First-principles data

ωB97X-D3(BJ) predicts that gaseous NiPr⁻ (doublet, anion of: isopropylnitrene) has a length of the shortest C-H bond of 1.095 Å, a max. C-H bond distance of 1.138 Å, a bonded C–C distance of 1.544 Å and a d(C-N) of 1.406 Å.

DD-RSH-CAM predicts that Al-site Ti (TiAl) in monoclinic GaAl7N8 in Cm (an ordered alloy, on the 4b site with 4 N neighbours at a mean 1.89 Å) has a Ti–N nearest-neighbour bond length for charge +1 of 1.90 Å, an off-center displacement of Ti (charge state +1) of 0.03 Å, a Ti–N nearest-neighbour bond length for charge 0 of 1.96 Å, an off-center displacement of Ti (charge state 0) of 0.09 Å, a Ti–N nearest-neighbour bond length for charge -1 of 2.08 Å and an off-center displacement of Ti (charge state -1) of 0.14 Å.

a collision-limit estimate on PBE0-D3(BJ) gives the gas-phase reaction YCl2(OSiMe3) → YCl2 + OSiMe3 (remark: not checked against measurements) a log10 of an upper bound on the high-pressure rate constant in s⁻¹ at 200 °C of -41.6, a log10 of an upper bound on the high-pressure rate constant in s⁻¹ at 300 °C of -31.1 and a log10 of an upper bound on the high-pressure rate constant in s⁻¹ at 400 °C of -23.7.

HSE06 on r²SCAN geometries predicts that a Ga atom (bonded to 4 O at 1.79 to 1.92 Å) in amorphous In-Ga-Zn oxide (In:Ga:Zn = 1:3:6) (defect-free, quenched sample 2) (remark: such values missed their lab check; a learned potential made the glass) has a NQCC C_Q for Ga-71 of -22.8 MHz.

rev-vdW-DF2 gives the reaction CH3CC* → CH3C* + C* on Ir(111) (remark: not checked against measurements) a reaction energy for separately adsorbed reactants and products of -0.75 eV.

ωB97M-V//r²SCAN+rVV10 gives the reaction H* + H* → H2(g) (recombinative desorption) at two neighbouring top atoms (In-H and Ga-H) on H-covered GaN(0001) surface (H on three top atoms in four, 1.05 nm² cell) (remark: not checked against measurements) a ΔE to the non-interacting products (reaction energy) of 1.75 eV, a reaction energy, final state = products on the surface before desorption of 1.52 eV and an energy cost of desorbing the gaseous product from the surface of 0.24 eV.

ωB97M-V/SMD//B3LYP-D4 gives the third intermediate in the aqueous cleavage of the Si-O bond of SiF3-OSi(NH2)3 (a cluster model of silicon oxynitride) by water (helped by H3PO4) (3 further explicit waters, etchant at 1 mol/L, associative path; at this point: adduct) a Si–O(leaving group) Wiberg bond index of 0.50, an intrinsic atomic orbital partial charge on the central silicon atom of 1.94 e and a partial charge on the leaving oxygen from intrinsic atomic orbital analysis of -0.99 e.

harmonic transition-state theory on optB88-vdW//rev-vdW-DF2 gives the reaction Mo((CH3)3CN)2(N(CH3)2)* → Mo((CH3)3CN)(N(CH3)2)* + (CH3)3CN* on Mo(110) (remark: the same calculation in rev-vdW-DF2 missed its lab check on barriers; the saddle has no imaginary mode on a rigid slab) a 200 °C forward rate constant, log10(k/s⁻¹) of 8.7, a 300 °C forward rate constant, log10(k/s⁻¹) of 9.4, a 400 °C forward rate constant, log10(k/s⁻¹) of 9.9 and a log10 of the site-normalized backward rate constant in s⁻¹ at unit coverages, 300 °C of -0.8.

HSE06 (partly with r²SCAN force constants) + T-matrix and Boltzmann transport predicts that Ti on C's site in C in Fd-3m (neutral, 1e20 defects/cm³) (remark: the same calculation in r2SCAN missed its lab check; from a small supercell, whose images affect the defect strongly) has an average defect scattering rate of 4 THz phonons from mass contrast alone of 0.43 ns⁻¹, an average defect scattering rate of 6 THz phonons from mass contrast alone of 2.9 ns⁻¹, an average defect scattering rate of 8 THz phonons from mass contrast alone of 15 ns⁻¹, an average defect scattering rate of 12 THz phonons from mass contrast alone of 290 ns⁻¹, an average defect scattering rate of 16 THz phonons from mass contrast alone of 110 ns⁻¹ and an average defect scattering rate of 24 THz phonons from mass contrast alone of 72 ns⁻¹.

PBEsol ΔSCF on HSE06 geometries predicts that an O atom (bonded to 1 Si at 1.71 Å and 2 Hf at 2.08 to 2.12 Å; 2.0 Å from the defect's centre; 0.1 Å into the monoclinic HfO2 from the interface) at an O vacancy (charge -1; spin moment 1 μB; 0.2 Å into the monoclinic HfO2 from the interface) in a stack of m-HfO2(001) on a-SiO2 (remark: atoms' shifts narrowly missed their lab check; one small model of the interface) has a contribution of initial-state effects to the oxygen 1s XPS shift compared with the same atom without the defect of -0.31 eV and a final-state component of the O 1s CLS vs. the same atom in the defect-free cell of -0.40 eV.

PBEsol on HSE06 geometries gives the Si-vacancy pair (SiGa–VGa) in GaN (charge -1, spin 1/2, about C1 symmetry, nucleus: Ga with 4 N at 1.94 to 1.96 Å, 4.74 Å from the atom with the most spin) (remark: the isotropic part lacks core polarization) an isotropic hyperfine parameter a(⁶⁹Ga) of 10.1 MHz and a dipolar hyperfine coupling T(⁶⁹Ga) (A∥ = A_iso + 2T) of 2.00 MHz.

ωB97M-V//ωB97X-D3(BJ) gives the gas-phase dissociation MoO2MeCl⁺ (rearranged) → Mo(O)MeCl + O⁺ (remark: not checked against measurements) a dissociation energy D_0 of 10.66 eV.

r²SCAN-D4//ωB97X-D3(BJ) predicts that the gas-phase ion-pair formation e⁻ + IrMe2 → IrMe⁺ + CH3⁻ + e⁻ (remark: not checked against measurements) has a 0 K thermochemical threshold energy of 11.03 eV.

HSE06 predicts that Hf-site As (AsHf) in m-HfO2 (charge -2, spin 1/2, about C1 symmetry, nucleus: O with 3 Hf at 2.04 to 2.14 Å, 3.31 Å from the atom with the most spin) (remark: this charge is never the stable one) has an isotropic ¹⁷O HFCC of -13.2 MHz, an anisotropic part b of the ¹⁷O hyperfine interaction (A∥ = a_iso + 2b) of -2.99 MHz, a CQ(¹⁷O) of 0.93 MHz, a quadrupole asymmetry parameter of 0.81, a site spin magnetisation (Voronoi-cell integration) of 0.036 electrons and a site-projected net spin of s character (PAW sphere) of 0.002 electrons.

ωB97M-V/SMD//B3LYP-D4 gives the third transition state in the aqueous cleavage of the Si-O bond of Si(OSiH3)2F-OSiH3 (a cluster model of SiO2) by water (helped by NH3) (3 further explicit waters, etchant at 1 mol/L, associative path; at this point: Si-O breaks and H transfer) a Si–O(leaving group) Wiberg bond index of 0.19, an intrinsic atomic orbital partial charge on the central silicon atom of 1.93 e and a partial charge on the leaving oxygen from intrinsic atomic orbital analysis of -0.87 e.

ωB97X-D3(BJ) predicts that gaseous TeMe(SH)⁻ (doublet, anion of: methyl(sulfanyl)tellurium) has a Hirshfeld charge of the tellurium atom of -0.32 e, a Hirshfeld charge on the CH₃ ligand of -0.17 e, a Hirshfeld partial charge of the hydrosulfido ligand of -0.51 e, a net Hirshfeld spin population at the Te site of 0.60, a Hirshfeld spin population on the methyl ligand of 0.03 and a Hirshfeld spin population on the sulfanyl ligand of 0.37.

HSE06 on r²SCAN+rVV10 geometries gives charge-compensated Y/Si co-doped polar orthorhombic HfO2 (Pca2_1) with Y on 12.5% and Si on 6.25% of cation sites and vacancies on 3.12% of O sites (stress-free, one quasi-random Hf26Y4Si2O62 cell, lowest unconstrained path found for polarization reversal in 32 formula units) (remark: not checked against measurements; the polar phase is strongly distorted) a ferroelectric switching energy barrier of 115.7 meV per formula unit.

r²SCAN+rVV10 + harmonic transition-state theory on rescaled rev-vdW-DF2 geometries and vibrations gives diffusion of subsurface N toward the Ta(110) surface (1.6 N atoms/nm², from its most stable site up to 2.15 Å deep to that on the surface) a rate constant at 200 °C expressed as log₁₀(k/s⁻¹) of 4.1, a rate constant at 300 °C expressed as log₁₀(k/s⁻¹) of 5.7 and a rate constant at 400 °C expressed as log₁₀(k/s⁻¹) of 6.8.

r²SCAN+rVV10 gives a free-standing (110) film of 6 cation layers cut from tetragonal (P42/nmc) ZrO2 (indexed on a 3.6 × 3.6 × 5.2 Å cell, with 1 × (3 O replaced by 2 N) on each face per 26 Å² cell) (remark: not checked against measurements; it may have no barrier to the lower form; only metastable) an average bond length of 4-fold coordinated N at the surface with the lower vacuum level of 2.16 Å, a Bader charge averaged over N sites bound to 4 cations on the face of lower vacuum level of -1.66 e, an average bond length of 2-fold coordinated O at the surface with the lower vacuum level of 2.03 Å, a Bader charge averaged over O sites bound to 2 cations on the face of lower vacuum level of -1.30 e, an average bond length of 3-fold coordinated O at the surface with the lower vacuum level of 2.13 Å and a Bader charge averaged over O sites bound to 3 cations on the face of lower vacuum level of -1.36 e.

ωB97M-V//ωB97X-D3(BJ) gives gaseous Mo(NtBu)Cl2 (name: (tert-butylimido)dichloromolybdenum) (remark: not checked against measurements; a ground state's spin is unsure) an adiabatic electron affinity (AEA) of 1.59 eV and a vertical detachment energy of the anion of 1.62 eV.

PBEsol + Landauer transport gives P at the (10-12)[1-210] symmetric tilt grain boundary in hcp Ru (substituting for Ru, 2.92 solute atoms per nm²) (remark: the same calculation in r2SCAN missed its lab check on pure metals' clean boundaries; may not be converged) an additional specific resistance due to the solute of 0.006 fΩ m², an ASR (area-specific resistance) of 0.550 fΩ m², an average probability of electron reflection of 48.7 % and a Landauer G/A of 0.8862 ×10¹⁵ S/m².

rev-vdW-DF2 gives EtCpH adsorbed on Ni/Si-terminated NiSi(111) (EtCpH: 1-ethylcyclopentadiene) (remark: this method missed its lab check on binding energies) a free energy of adsorption with harmonic vibrational contributions at 200 °C and 10 Pa of -0.54 eV, a free energy of adsorption with harmonic vibrational contributions at 300 °C and 10 Pa of -0.23 eV and a free energy of adsorption with harmonic vibrational contributions at 400 °C and 10 Pa of 0.08 eV.

B2GP-PLYP-D3(BJ)//ωB97X-D3(BJ) predicts that gaseous Cr(CO)5 (name: pentacarbonylchromium) (remark: this method's mean absolute error is over its lab check's limit; a ground state's spin is unsure) has an IE_ad of 8.86 eV.

r²SCAN gives a Ga atom (neighbours O at 1.80, 1.87 and 2.09 Å; nearest metal Zn at 3.10 Å; 1.73 Å from the defect) with the most spin in its sphere at an O vacancy (charge +1; the missing O was bonded to 1 In and 2 Ga; nearest metals Ga at 1.7 Å, In at 2.1 Å, Ga at 2.3 Å, Ga at 3.2 Å and Ga at 3.7 Å) in amorphous In-Ga-Zn oxide (In:Ga:Zn = 2:3:1) (remark: a learned potential made the glass; this form is never the stable one in HSE06) a spin-up minus spin-down s-electron count in the atomic PAW sphere of 0.131 electrons, a p-projected spin density integrated over the atomic PAW sphere of 0.110 electrons and a d-orbital spin population in the atom's PAW sphere of 0.002 electrons.